| Compound | Symmetry | Theory | Eg^dir − Eg (DD-r2SCANH) [eV] |
|---|---|---|---|
| CdAlSbS | Pca21 | DD-r2SCANH with spin-orbit coupling | 0.00 |
| rhombohedral MgCN₂ (magnesium cyanamide) | R-3m | DD-r2SCANH | 0.70 |
| orthorhombic Ga₂PbO₄ | Ama2 | DD-r2SCANH with spin-orbit coupling | 0.02 |
| Ba3Zr2O7 | I4/mmm | DD-r2SCANH with spin-orbit coupling | 0.14 |
| monoclinic NbLuSr₂O₆ | P2₁/c | DD-r2SCANH with spin-orbit coupling | 0.00 |
| orthorhombic Sr₂PbO₄ (strontium orthoplumbate) | Pbam | DD-r2SCANH with spin-orbit coupling | 0.23 |